Calculated properties

Formula & Symmetry & Method & Result \\
\hline
Hf$_4$S$_5$ & Cm, no. 8 & r²SCAN+rVV10 & density ρ 8.72 g cm⁻³; cohesive energy (E$_{coh}$) 6.39 eV atom⁻¹ \\
GaSiO2 & P1 & r2SCAN & average volume per atom 17 A^3/atom \\
Ba3Ti2O7 & Fmm2 & r2SCAN & average volume per atom 14 A^3/atom \\
PaFe$_2$ & Fd$\bar{3}$m, no. 227 & r2SCAN & maximum magnetic moment on an individual atom 2.31 μB; magnetic polarization J 0.71 T; abs((N_↑ − N_↓)/(N_↑ + N_↓)) at E$_F$ 27 % \\
SrTiO & P2/c & r2SCAN & density ρ 4.82 g cm⁻³; E$_{compound}$ − E$_{competing}$ phases 76 meV per atom; cohesive energy (E$_{coh}$) 5.03 eV atom⁻¹; DOS at E$_F$ 0.29 per eV per atom \\
MnTiN & P4/mmm, no. 123 & PBEsol & modulus of rigidity 169 GPa; Young's modulus 417 GPa \\
PtSe & P42/mmc & r2SCAN & E$_f$ -0.4 eV atom⁻¹ \\
SrV$_3$NSe$_4$ & Cmc2$_1$, no. 36 & r2SCAN & density ρ 5.21 g cm⁻³; E$_{compound}$ − E$_{competing}$ phases 154 meV per atom; cohesive energy (E$_{coh}$) 4.64 eV atom⁻¹; DOS at E$_F$ 0.32 per eV per atom \\
tetragonal TlCuFe₂Se₂S₂ & I-4m2, No. 119 & r2SCAN & E$_f$ -0.4 eV atom⁻¹ \\
ZnAl$_2$S$_4$ & P2$_1$, no. 4 & r2SCAN & E$_f$ -1.1 eV atom⁻¹ \\
Ti$_2$VCoZnSi & P$\bar{4}$m2, no. 115 & r2SCAN & E$_f$ -0.4 eV atom⁻¹ \\
MnAlSi$_2$ & P2$_1$/c, no. 14 & r2SCAN & E$_f$ -0.2 eV atom⁻¹ \\